First-principles data

compound; symmetry; theory; result
Zr4Nb2C3As3; C2/c; r2SCAN meta-GGA; "4d orbital population per Zr atom (occupied states) 2.9; 4d orbital population per Nb atom (occupied states) 4.0; 2p orbital population per C atom (occupied states) 3.3; band center ε_2p − EF of occupied C states -3.40 eV; 4s orbital population per As atom (occupied states) 1.5; band center ε_4s − EF of occupied As states -11.05 eV"
C20H13BrO2S; P-1; r²SCAN+rVV10; "3p orbital population per S atom (occupied states) 2.7; mean energy of the filled sulfur 3p states measured from the valence band edge -5.51 eV; 4p orbital population per Br atom (occupied states) 5.0; mean energy of the filled bromine 4p states measured from the valence band edge -2.72 eV"